DFT results

alpha-quartz GeO2 (P3121), vacancy of O next to a vacancy of O, charge -1, spin 1/2, about C2 symmetry, nucleus: O with 2 Ge at 1.73 to 1.75 Å, 3.57 Å from the atom with the most spin, mean of 2 alike by DFT-HSE06 → isotropic ¹⁷O hyperfine coupling a -6.19 MHz, axial ¹⁷O hyperfine coupling b (A∥ = a + 2b) -0.30 MHz, quadrupole coupling eQVzz/h of ¹⁷O -7.64 MHz, field-gradient asymmetry η 0.56, net spin on the atom (in its Voronoi cell) 0.005 electrons, net s spin on the atom (in its PAW sphere) 0.001 electrons